Calculated properties

formula & space group & theory & lowest optical phonon at the zone centre (negative if imaginary) [cm⁻¹] \\
\hline
HfN$_{2}$Sc & R-3m, No. 166 & GGA-PBEsol & 186.6 \\
ordered YGa$_{1.5}$Al$_{1.5}$ & R-3m, No. 166 & GGA-PBEsol & 60.82 \\
F$_{3}$GaRb & P-1, No. 2 & GGA-PBEsol & 46.03 \\
Hg$_{3}$S$_{2}$Te & Cc, No. 9 & PET-OMAD-S (machine-learned potential) & 18.29 \\